## nickel iron sulfide (Ni₄FeS₄) (I4̄2m)
r2SCAN results
density: 5.16 g/cm³
energy above competing phases: 57 meV/atom
cohesive energy: 4.29 eV/atom
states at Fermi level: 0.58 per eV per atom

## indium hafnium sulfide (InHf₄S₈) (R3̄m), (0001) surface plane
r²SCAN+rVV10 results
surface energy: 0.14 J/m2

## terbium gallium oxide (Tb₃GaO₆) (Cmc2₁)
r2SCAN results
remark: 4f moments left out
net moment: 0.00 μB/atom

## (210)-oriented Ti3P-type GeTa₃ surface
r2SCAN results
remark: perhaps lowered by a distortion
surface energy: 2.50 J/m2

## titanium carbide (Ti₄C₃) (C2/m), (001) surface plane
r2SCAN results
work function: 3.02 eV

## BiGe₂Te₄ (C2/m), face: (1 0 0)
r²SCAN+rVV10 results
mean surface energy of the equilibrium shape: 0.30 J/m²
share of the equilibrium shape on its main form of face: 28 %
flatness of the equilibrium shape: 1.263
elongation of the equilibrium shape: 1.11
sphericity of the equilibrium shape: 0.92
formation energy of a 5 nm particle: 0.033 eV per atom

## calcium lead telluride (CaPbTe₂) (P4/mmm), (210) surface plane
r²SCAN+rVV10 results
surface energy: 0.49 J/m2

## palladium antimonide (Pd₂Sb) (I4/mmm), (213) surface plane
r2SCAN results
remark: perhaps lowered by a distortion
surface energy: 0.90 J/m2